pristine Pd(111), surface Pd atom (bonded to 9 Pd, and to N and Si of the adsorbate; 0.1 Å above the adsorbate-free surface's top heavy atom) beside reacted SiH(NMe2)3 (split into C6H18N3Si (on Pd) and H (on Pd)), θ = 0.95 nm⁻²; r2SCAN ΔSCF on r2SCAN+rVV10 geometries (remark: its lab check passed, but had no case like this; other products may be lower); Pd 3d5/2 BE (vs. EF, one-point calibration to experiment) 335.54 eV; Pd 3d5/2 binding energy shift relative to the substrate peak 0.46 eV; Pd 3d5/2 initial-state shift vs. the substrate line 0.40 eV; screening component of the substrate-referenced palladium 3d5/2 binding-energy shift 0.06 eV